Calculated properties

NiV2O6 (nickel metavanadate) (C2/m) by rev-vdW-DF2 → net magnetic moment μ 0.22 μB/atom
thortveitite-type Mn2P2O7 (C2/m) by DFT (PBE) → net magnetic moment μ 0.91 μB/atom
MnSnGe (P4/nmm), (100) surface, 8.6 Å film by WC (remark: not the ground state) → net magnetic moment μ 0.88 μB/atom
V2SnMoO8 (Immm) by LAK → net magnetic moment μ 0.33 μB/atom
CuAu-type NiPt, (110) surface plane, 5.7 Å thick layer by DFT (PBEsol) → net magnetic moment μ 0.52 μB/atom
copper aluminate spinel by r2SCAN meta-GGA → net magnetic moment μ 0.14 μB/atom
L12 Pt3Fe (Pm-3m), (111) surface plane, 8.9 Å thick layer by r2SCAN meta-GGA (remark: not the ground state; doubtful) → net magnetic moment μ 1.12 μB/atom
alpha′-CoFe, (110) surface plane, 15.8 Å thick layer by DFT (PBE) → net magnetic moment μ 2.26 μB/atom
Au (gold), (111) surface slab, t ≈ 12 Å, outermost Au atoms replaced with Ni by DFT (PBEsol) (remark: doubtful) → net magnetic moment μ 0.25 μB/atom
CsCuCl2Br (Cmcm), (100) surface plane, 14.5 Å thick layer by r2SCAN meta-GGA → net magnetic moment μ 0.20 μB/atom
MnGa2S4 (manganese thiogallate) (R3m) by PBE+D3(BJ) → net magnetic moment μ 0.62 μB/atom
PdNi3 (Pmmm), (110) surface plane, 6.2 Å thick layer by DFT-LDA → net magnetic moment μ 0.62 μB/atom
Bi2TiAlO6 (I4mm) by r2SCAN meta-GGA → net magnetic moment μ 0.08 μB/atom
1T-chromium ditelluride, isolated sheet, 2-layer slab by DFT (PBE) → net magnetic moment μ 0.83 μB/atom
B2 FeRh (Pm-3m), (110) surface, 10.6 Å film by DFT (PBEsol) → net magnetic moment μ 2.12 μB/atom
CoAg (R-3m) by DFT (PBE) → net magnetic moment μ 0.86 μB/atom
PdIrCo3 (P2/m) by DFT (PBEsol) (remark: doubtful) → net magnetic moment μ 1.16 μB/atom
TiVCo4Sn2 (P4/mmm) by WC (remark: doubtful: the smearing may have much effect on the result) → net magnetic moment μ 0.60 μB/atom
Pr (praseodymium) (Fm-3m), (111) surface plane, 5.2 Å thick layer by revPBE → net magnetic moment μ 2.63 μB/atom
MnBi (manganese bismuth), (10-10) surface slab, with a thickness of about 11 Å by DFT (PBE) → net magnetic moment μ 1.79 μB/atom
L12 Ni3Fe (Pm-3m) by WC → net magnetic moment μ 1.20 μB/atom [observed: saturation moment per atom 1.2 μB (Cu3Au type, ordered, approximate)]
Bh CoPt, (11-20) surface plane, 6.7 Å thick layer by DFT-LDA → net magnetic moment μ 1.13 μB/atom
FePtNi2 (Pmmm), (110) surface plane, 4.2 Å thick layer by DFT-LDA → net magnetic moment μ 1.17 μB/atom
B20 manganese monosilicide, (001) surface plane, 4.5 Å thick layer by DFT (PBEsol) → net magnetic moment μ 1.07 μB/atom